Calculated properties

monoclinic HfO2, Ba replacing Hf, charge -1, spin 1/2, about C1 symmetry, nucleus: O with 2 Hf at 2.00 to 2.06 Å, 1 O at 2.04 Å and 1 Ba at 2.45 Å, 2.04 Å from the atom with the most spin
functional: HSE06
remark: this charge is never the stable one
principal component of A(¹⁷O) with the smallest absolute value: 6.74 MHz
intermediate-magnitude principal value of the ¹⁷O hyperfine tensor: 8.45 MHz
¹⁷O HFC principal value A_ii (greatest in magnitude): -212 MHz
core-polarization contribution to the ¹⁷O isotropic hyperfine coupling constant: 62.8 MHz

otherwise H-covered Ge(110), band of the scissor of BH2 bonded to two Ge (one mode per cell) at the reacting site after the step B2H6(g) → BH3* + BH3(g) (at two bonded surface atoms (bare Ge and bare Ge)), 1.4 nm² cell
functional: rev-vdW-DF2
remark: the product may have lower forms
harm. freq.: 1027 cm⁻¹